Simulation summary

DD-PBE0 on HSE06 geometries predicts that Si-site B complexed with a N vacancy defect in beta-silicon nitride (space group P6<sub>3</sub>/m) (charge -1, spin 1/2, on the N site with 3 Si at a mean 1.73 Å, about Cs symmetry, nucleus: N with 3 Si at 1.70 to 1.83 Å, 1.83 Å from the atom with the most spin) (remark: this charge is never the stable one) has an isotropic ¹⁴N hyperfine coupling a of 57.8 MHz, an axial ¹⁴N hyperfine coupling b (A∥ = a + 2b) of 3.28 MHz, a quadrupole coupling eQVzz/h of ¹⁴N of -2.33 MHz and a net spin on the atom (in its Voronoi cell) of 0.089 electrons.